DFT results

tetragonal MgHf2Ir3 [P4/mmm, tetragonal], (110) slab, t_film = 8.9 Å by PBEsol → electron work function 4.5 eV
Zn4S2SeTe [Pm], Cl substituting for S (site 1 of 2), under -2.4% of biaxial strain in the (001) plane ({10-10} on the underlying hexagonal axes), 1 in 8 by PBEsol → cell length a 6.349 angstrom, unit-cell edge length b 3.866 angstrom, length of lattice vector c 7.165 angstrom, average nearest-neighbor distance at the 4-coordinate dopant site 2.634 angstrom, relative change in volume per atom 2.471 %
In2MnZr2S6 [C2/m], Zn substituting for In, 1 in 6 by LDA (remark: not the ground state; doubtful: it includes the strain energy of another functional's geometry) → ΔE_sub 1.1 eV
rhombohedral RhCo2Al4 [R-3m, rhombohedral], (11-20) slab, t_film = 10.2 Å by HSE12 (remark: doubtful: it includes the strain energy of another functional's geometry) → specific surface energy 2.0 J m⁻²
orthorhombic BaIn2Te4 [Cccm, orthorhombic], iodine on the tellurium site (site 1 of 2), 1 out of 16 by HSE06 → calculated largest gap near E_F 1.504 eV, calculated occupied-unoccupied gap 0.000 eV
hexagonal Nb2IrCo3 [P63/mmc, hexagonal], (10-10) slab, t_film = 4.1 Å by r²SCAN+rVV10 → density of states within about 0.2 eV of the Fermi energy 1.384 states/eV per atom
triclinic Au5Ag2In6Sb2 [P1, triclinic], germanium on the indium site (site 4 of 6), 1 out of 12 by WC (remark: doubtful: it includes the strain energy of another functional's geometry) → ΔE_sub 0.6 eV
orthorhombic Co3NiSiGe [Pmn21, orthorhombic], (100) slab, t_film = 3.7 Å by PBEsol → specific surface energy 2.2 J m⁻²
PdNi2B [Cmcm] by PBEsol → transverse acoustic velocity v_T in polycrystalline form 2.565 km/s, θ_D from elastic constants 398.1 K
rhombohedral Sr4IrO6 [R-3c, rhombohedral] by mTASK → largest local spin magnetic moment μ_spin 0.651 Bohr magnetons
Sr6HfO8 [Fm-3m] by PBEsol → total (electronic + ionic) dielectric constant 14
Ba2P [Fd-3m], (001) surface, 13.1 Å film by r²SCAN+SOC → specific surface energy 0.3 J m⁻²
HfNbNiGe2 [C2/m] by r2SCAN → density of states within about 0.4 eV of the Fermi energy 0.477 states/eV per atom
cubic Co6BSn2 [Fm-3m, cubic], (111) slab, t_film = 17.2 Å by PBEsol → electron work function 4.9 eV
Ti3Pt2NiSi3 [Imm2], neutral Pt vacancy, 36-atom cell, from the pure elements by r2SCAN → ΔE_f 3.5 eV
monoclinic Mg3Zn4S7 [Cm, monoclinic], neutral zinc-site vacancy (site 3 of 4), supercell of 42 atoms by PBEsol (remark: doubtful: the moment doesn't fit the electron count, so bands are partly filled on this k-mesh) → net spin magnetic moment per cell 1.252 Bohr magnetons, largest local spin magnetic moment μ_spin 0.170 Bohr magnetons